Ge2HfO8Si (Cmmm, orthorhombic)
functional: MACE-MPA-0 (machine-learned potential)
G_Hill: 134.7 GPa
Young's modulus (Voigt–Reuss–Hill average): 336.4 GPa
ν_VRH: 0.248